Computed values

Task: estimate the r²SCAN result for antimony in place of an niobium atom in amorphous Ni60Nb40 (mean across local environments, one per site) (remark: this method missed its lab check; a learned potential made the glass; only 1 site gave a value; sites were chosen for an easy hop of the host's atom).
Answer: activation energy of the vacancy hop relative to Nb's own (barrier difference less binding) -0.34 eV